DFT results

Q: What does RPBE on rescaled PBEsol geometries give for the N adatom on the (111) surface of copper [#225] (unreconstructed, with the B step (close-packed, with a triangular microfacet), on the vicinal (332) surface with terraces 11.7 Å wide, one N per 7.6 Å of step, with N in the terrace's middle, in an hcp hollow, bonded to 3 Cu of the terrace) (remark: not checked against measurements)?
A: The ΔE vs. lowest-energy terrace site is 0.08 eV.